Compound, Space group, Case, Method, Mean density of states in a window of roughly ±0.2 eV centred on EF [states/eV per atom], Strain-induced change in total energy [meV per atom], Longitudinal stress in uniaxial tension (+) or compression (−) [GPa]
Co₆TaTi, "P4/mmm, No. 123", -3% uniaxial strain along [100], PBEsol, 1.123, 7.831, -7.130